1. Sc4Pt2Au (R-3m, no. 166): r2SCAN L* (CIELAB colour) 73, CIE a* 3, CIELAB b* 24, chroma in the CIE L*a*b* colour space 24